Simulation summary

When the Σ5 (310)[001] symmetric tilt coincidence-site-lattice boundary in CsCl-type RhAl with Ti occupying the Al site (substitutional at an Al site 1.3 Å from the GB plane, one solute per 0.84 nm²) is calculated with r2SCAN (remark: not checked against measurements), the impurity segregation energy with respect to a substitutional lattice site in bulk RhAl (negative if bound) is 0.07 eV.